B19 AuCd in Pmma / PET-MAD-S 1.6 (machine-learned potential) / formation energy: -0.2 eV/atom; vs observed: AuCd (phase not stated): formation enthalpy -9.28 kcal/mol (298.15 K)
ordered In0.25Ga0.75 in P6_3/mmc / SCAN (remark: doubtful) / DOS within ~0.2 eV of EF: 0.349 states/eV per atom